Calculated properties

| formula | space group | system | method | remark | result |
|---|---|---|---|---|---|
| diamond cubic silicon | Fd-3m | vanadium on a lattice site, charge -1, spin 1, about Td symmetry, nucleus: Si with 4 Si at 2.35 to 2.36 Å, 5.95 Å from the atom with the most spin, mean of 12 alike | PBEsol on HSE06 geometries | - | spin density integrated over the atom's Voronoi cell 0.000 electrons |
| adsorbed CF on hydroxylated alpha-Al2O3(0001), 15.3 bridging OH/nm² | - | molecularly adsorbed at 0.73 per nm² | r2SCAN+rVV10 | - | deformation energy of the substrate 0.41 eV; adsorbate contribution to the deformation energy 0.22 eV; adsorbate-surface interaction energy relative to the deformed fragments -1.75 eV; adsorption energy contribution from nonlocal vdW correlation -0.15 eV; zero-point energy change upon adsorption (ΔZPE) 0.06 eV; maximum adsorbate vibrational wavenumber (harmonic approximation) 997 cm^-1 |
| monoclinic hafnium dioxide | P21/c | Si_{Hf}, charge-state-specific ground-state geometry | r2SCAN | not checked against measurements | algebraically smallest eigenvalue of Pij, the elastic dipole tensor, in the 0 charge state (positive if the crystal expands) -16.9 eV; median of the three elastic dipole tensor eigenvalues for the defect with charge 0 (positive when the crystal tends to expand) 3.8 eV; largest principal value of the elastic dipole tensor in charge state 0 (positive for lattice expansion) 6.2 eV |
| adsorbed cyclic CH2CH2CH2CH2CH2 on the HfN(100) surface exposing both Hf and N | - | - | RPBE//rev-vdW-DF2 | the same calculation in rev-vdW-DF2 missed its lab check; the program warned about an electronic state | energy of adsorption (negative = exothermic) 0.28 eV; formation energy w.r.t. CH4(g) + H2(g) 4.38 eV |